PET-MAD-S 1.6 (machine-learned potential) gives a neutral Ag-on-Zn antisite in Pd9AgZn2 (No. 123) (48-atom supercell, referenced to the pure elements) a ΔE_f of 1.5 eV.
HSE06 predicts that a neutral Ta-on-Mo antisite (next to 8 Mo) in TaMo3 (No. 123) (in the tantalum-rich limit, using a cell of 32 atoms) (remark: doubtful: it includes the strain energy of another functional's geometry) has a ΔE_f of -0.6 eV.
r²SCAN gives a neutral vacant Fr site in Fr2WF6 (No. 225) (36-atom supercell, referenced to the pure elements) a ΔE_f of 1.9 eV.
PBEsol predicts that neutral interstitial H in RbK3Na2As2 (No. 156) (32-atom supercell, referenced to the pure elements) has a ΔE_f of 0.5 eV.
MACE-MPA-0 (machine-learned potential) predicts that a neutral vacant Sn site in UPdSn (No. 194) (36-atom supercell, referenced to the pure elements) has a ΔE_f of 2.2 eV.
PBEsol predicts that a neutral C self-interstitial in Ti3PtC2 (No. 194) (48-atom supercell, referenced to the pure elements) has a ΔE_f of 0.6 eV.
optB86b-vdW predicts that a neutral vacant O site (next to 1 Mg and 5 Zn) in ordered Mg0.25Zn0.75O (No. 65) (32-atom supercell, referenced to the pure elements) (remark: doubtful: it includes the strain energy of another functional's geometry) has a ΔE_f of 4.7 eV.
PBEsol predicts that a neutral Bi vacancy in Sc5Si2Bi (Fmmm) (32-atom cell, from the pure elements) has a ΔE_f of 3.7 eV.
PBEsol gives a neutral vacant Pt site (next to 6 Al, 4 Nb and 2 Pt) in NbMoPt2Al4 (No. 25) (32-atom supercell, referenced to the pure elements) a ΔE_f of 1.0 eV.
r²SCAN gives a neutral Cr self-interstitial in CrAu3 (No. 139) (in the chromium-rich limit, using a cell of 32 atoms) (remark: doubtful) a ΔE_f of 3.6 eV.
PBEsol predicts that a neutral Fe-on-Al antisite in FeAlSi (No. 107) (27-atom supercell, referenced to the pure elements) has a ΔE_f of 0.2 eV.
optB86b-vdW predicts that a neutral vacant Te site (next to 2 Mg, 3 Pb and 1 Sn) in MgPb3Sn2Te6 (No. 2) (36-atom supercell, referenced to the pure elements) (remark: doubtful: it includes the strain energy of another functional's geometry) has a ΔE_f of 2.2 eV.
PBEsol predicts that a neutral Rh-on-Au antisite (5-fold site) in Ca2RhAu3Ga4 (No. 115) (30-atom supercell, referenced to the pure elements) has a ΔE_f of -0.1 eV.
LAK predicts that a neutral vacant Zr site (6-fold site) in Zr5TaGe4 (No. 83) (30-atom supercell, referenced to the pure elements) (remark: doubtful: it includes the strain energy of another functional's geometry) has a ΔE_f of 3.6 eV.
r2SCAN+rVV10 gives a neutral vacant Se site in FeTeSe (No. 10) (24-atom supercell, referenced to the pure elements) (remark: doubtful: it includes the strain energy of another functional's geometry) a ΔE_f of 2.4 eV.
r²SCAN gives a neutral vacant S site (site 1 of 3) in a sheet of PtNb2S6 (27-atom supercell, referenced to the pure elements) a ΔE_f of 2.6 eV.
HSE06 predicts that a neutral vacant Si site (next to 3 Au) in Y2AuCuSi2 (No. 187) (24-atom supercell, referenced to the pure elements) (remark: doubtful: it includes the strain energy of another functional's geometry) has a ΔE_f of 2.0 eV.
r2SCAN+D3(BJ)-ATM gives a neutral Zn-on-Al antisite (5-fold site) in Ca2MgZn4Al3 (No. 115) (30-atom supercell, referenced to the pure elements) a ΔE_f of 0.1 eV.
r²SCAN predicts that a neutral vacant Ga site (site 1 of 2) in ordered In0.75Ga0.25As (No. 160) (48-atom supercell, referenced to the pure elements) has a ΔE_f of 3.7 eV.
r2SCAN+D3(BJ) predicts that a neutral Y-on-Ag antisite in BaYAgSSe2 (Cmcm) (36-atom cell, from the pure elements) (remark: doubtful: it includes the strain energy of another functional's geometry) has a ΔE_f of -0.3 eV.
LDA predicts that a neutral Ca self-interstitial in Ca2Zn3Ga4Al (No. 115) (30-atom supercell, referenced to the pure elements) (remark: doubtful: it includes the strain energy of another functional's geometry) has a ΔE_f of 1.6 eV.
revTPSS gives a neutral P-on-In antisite (site 2 of 2) in In2Al2PAs3 (No. 156) (32-atom supercell, referenced to the pure elements) (remark: doubtful: it includes the strain energy of another functional's geometry) a ΔE_f of 1.8 eV.
LAK gives a neutral vacant Se site in NbBSe (No. 166) (24-atom supercell, referenced to the pure elements) (remark: doubtful: it includes the strain energy of another functional's geometry) a ΔE_f of 1.8 eV.
PBEsol gives neutral interstitial C in Hf3Zr3Nb2N8 (No. 12) (48-atom supercell, referenced to the pure elements) (remark: doubtful: it relaxed to a cell whose proportions differ from the given one's by over 8%) a ΔE_f of 6.5 eV.